Q: What does PBEsol on HSE06 geometries give for Ba on Hf's site next to W on Hf's site in monoclinic HfO2 in P21/c (charge +1, spin 1/2, about C1 symmetry) (remark: a lower, rearranged state exists)?
A: The summed spin population Σρ(Ba) is 0.03 electrons, the summed spin population Σρ(Hf) is -0.01 electrons, the summed spin population Σρ(O) is 0.99 electrons and the summed spin population Σρ(W) is 0.00 electrons.